DFT results

Crystal & Space group & Method & Result \\
\hline
Ca-Mg-In compound CaMg$_2$In$_8$ & No. 12 & r2SCAN & interband ε$_2$ at 0.5 eV 179; interband ε$_2$ at 0.75 eV 111; interband ε$_2$ at 1 eV 84; interband ε$_2$ at 1.25 eV 54; interband ε$_2$ at 1.5 eV 39; interband ε$_2$ at 2 eV 19 \\
calcium nickel rhodium boride (CaNiRh$_2$B) & No. 123 & r2SCAN & interband ε$_2$ at 3 eV 9.7; interband ε$_2$ at 5 eV 4.4 \\
Sr-Ni-Zn compound SrNi$_2$Zn & No. 166 & r2SCAN & interband ε$_2$ at 3 eV 7.6; interband ε$_2$ at 5 eV 2.4 \\
niobium oxide (NbO$_2$) & No. 5 & r2SCAN & interband ε$_2$ at 3 eV 3.5; interband ε$_2$ at 5 eV 4.0 \\
Y2VRu3 & P63/mmc & r2SCAN & interband ε$_2$ at 0.5 eV 93; interband ε$_2$ at 0.75 eV 72; interband ε$_2$ at 1 eV 53; interband ε$_2$ at 1.25 eV 53; interband ε$_2$ at 1.5 eV 47; interband ε$_2$ at 2 eV 31 \\
strontium iridium platinum antimonide (Sr$_2$Ir$_3$PtSb$_4$) & No. 115 & r2SCAN & interband ε$_2$ at 3 eV 7.0; interband ε$_2$ at 5 eV 8.0 \\
Sc-Pt-Zn compound Sc$_3$Pt$_3$Zn$_2$ & No. 193 & r2SCAN & interband ε$_2$ at 3 eV 13; interband ε$_2$ at 5 eV 9.0 \\
platinum beryllium silicide (PtBeSi) & No. 62 & r2SCAN & interband ε$_2$ at 3 eV 14; interband ε$_2$ at 5 eV 9.6 \\
RhPdSi2 & Pmc21 & r2SCAN & interband ε$_2$ at 0.5 eV 20; interband ε$_2$ at 0.75 eV 12; interband ε$_2$ at 1 eV 9.0; interband ε$_2$ at 1.25 eV 12; interband ε$_2$ at 1.5 eV 14; interband ε$_2$ at 2 eV 14 \\
Sc2Ag & I4/mmm & r2SCAN & interband ε$_2$ at 0.5 eV 44; interband ε$_2$ at 0.75 eV 27; interband ε$_2$ at 1 eV 19; interband ε$_2$ at 1.25 eV 18; interband ε$_2$ at 1.5 eV 17; interband ε$_2$ at 2 eV 16 \\
YMgZn2Ga2 & P-3m1 & r2SCAN & interband ε$_2$ at 0.5 eV 32; interband ε$_2$ at 0.75 eV 15; interband ε$_2$ at 1 eV 15; interband ε$_2$ at 1.25 eV 19; interband ε$_2$ at 1.5 eV 26; interband ε$_2$ at 2 eV 23 \\
aluminum chromium sulfide (Al$_2$CrS$_4$) & No. 227 & r2SCAN & interband ε$_2$ at 0.5 eV 14; interband ε$_2$ at 0.75 eV 3.6; interband ε$_2$ at 1 eV 1.9; interband ε$_2$ at 1.25 eV 1.3; interband ε$_2$ at 1.5 eV 1.0; interband ε$_2$ at 2 eV 0.02 \\
La3SeS2 & P-3m1 & r2SCAN+rVV10 & interband ε$_2$ at 3 eV 2.1; interband ε$_2$ at 5 eV 5.0 \\
SrNi2Rh & R3m & r2SCAN & interband ε$_2$ at 3 eV 9.5; interband ε$_2$ at 5 eV 4.4 \\
In3S4 & Fd-3m & r2SCAN & interband ε$_2$ at 3 eV 1.8; interband ε$_2$ at 5 eV 7.5 \\
Pd-Au-Zn compound Pd$_2$Au$_2$Zn$_7$ & No. 12 & r2SCAN & interband ε$_2$ at 3 eV 9.7; interband ε$_2$ at 5 eV 4.9 \\
V5W4Zn & P4/mmm & r2SCAN & interband ε$_2$ at 3 eV 21; interband ε$_2$ at 5 eV 18 \\
SrMgPt & Pnma & r2SCAN & interband ε$_2$ at 0.5 eV 39; interband ε$_2$ at 0.75 eV 33; interband ε$_2$ at 1 eV 24; interband ε$_2$ at 1.25 eV 28; interband ε$_2$ at 1.5 eV 26; interband ε$_2$ at 2 eV 15 \\
Sr-Rh-Zn compound SrRhZn$_3$ & No. 12 & r2SCAN & interband ε$_2$ at 0.5 eV 85; interband ε$_2$ at 0.75 eV 45; interband ε$_2$ at 1 eV 28; interband ε$_2$ at 1.25 eV 21; interband ε$_2$ at 1.5 eV 16; interband ε$_2$ at 2 eV 12 \\
Y5SnSe5 & C2/m & r2SCAN+rVV10 & interband ε$_2$ at 3 eV 5.2; interband ε$_2$ at 5 eV 6.6 \\
β-V2N & P-31m & r2SCAN & interband ε$_2$ at 0.5 eV 49; interband ε$_2$ at 0.75 eV 52; interband ε$_2$ at 1 eV 49; interband ε$_2$ at 1.25 eV 40; interband ε$_2$ at 1.5 eV 30; interband ε$_2$ at 2 eV 31 \\
Ca-Au-In compound Ca$_2$Au$_3$In & No. 44 & r2SCAN & interband ε$_2$ at 0.5 eV 68; interband ε$_2$ at 0.75 eV 62; interband ε$_2$ at 1 eV 26; interband ε$_2$ at 1.25 eV 16; interband ε$_2$ at 1.5 eV 10; interband ε$_2$ at 2 eV 8.2 \\
FeNiZn2 & P4/mmm & r2SCAN & interband ε$_2$ at 0.5 eV 52; interband ε$_2$ at 0.75 eV 38; interband ε$_2$ at 1 eV 23; interband ε$_2$ at 1.25 eV 19; interband ε$_2$ at 1.5 eV 17; interband ε$_2$ at 2 eV 17 \\
La-Fe-Sn compound La$_6$FeSn$_2$ & No. 225 & r2SCAN & interband ε$_2$ at 3 eV 18; interband ε$_2$ at 5 eV 7.5 \\
Zr2VRu5B2 & P4/mbm & r2SCAN & interband ε$_2$ at 0.5 eV 12; interband ε$_2$ at 0.75 eV 12; interband ε$_2$ at 1 eV 17; interband ε$_2$ at 1.25 eV 24; interband ε$_2$ at 1.5 eV 36; interband ε$_2$ at 2 eV 33 \\
TiSeS & P2/m & r2SCAN+rVV10 & interband ε$_2$ at 3 eV 5.2; interband ε$_2$ at 5 eV 8.5 \\
Ca-Cu-Al compound CaCu$_5$Al$_7$ & No. 44 & r2SCAN & interband ε$_2$ at 0.5 eV 56; interband ε$_2$ at 0.75 eV 49; interband ε$_2$ at 1 eV 38; interband ε$_2$ at 1.25 eV 32; interband ε$_2$ at 1.5 eV 32; interband ε$_2$ at 2 eV 31 \\
nickel gallium germanide (Ni$_2$GaGe$_3$) & No. 20 & r2SCAN & interband ε$_2$ at 3 eV 19; interband ε$_2$ at 5 eV 12 \\
Ni-Pt-Zn compound Ni$_3$PtZn$_4$ & No. 47 & r2SCAN & interband ε$_2$ at 3 eV 8.5; interband ε$_2$ at 5 eV 9.3 \\
Y-Sc-In compound Y$_3$ScIn$_4$ & No. 123 & r2SCAN & interband ε$_2$ at 0.5 eV 26; interband ε$_2$ at 0.75 eV 35; interband ε$_2$ at 1 eV 38; interband ε$_2$ at 1.25 eV 38; interband ε$_2$ at 1.5 eV 32; interband ε$_2$ at 2 eV 23 \\
ZrNiAg & P4/nmm & r2SCAN & interband ε$_2$ at 0.5 eV 14; interband ε$_2$ at 0.75 eV 10; interband ε$_2$ at 1 eV 14; interband ε$_2$ at 1.25 eV 17; interband ε$_2$ at 1.5 eV 21; interband ε$_2$ at 2 eV 22 \\
TaSeS & No. 160 & r2SCAN+rVV10 & interband ε$_2$ at 0.5 eV 0.00; interband ε$_2$ at 0.75 eV 0.55; interband ε$_2$ at 1 eV 2.2; interband ε$_2$ at 1.25 eV 1.1; interband ε$_2$ at 1.5 eV 4.6; interband ε$_2$ at 2 eV 3.9 \\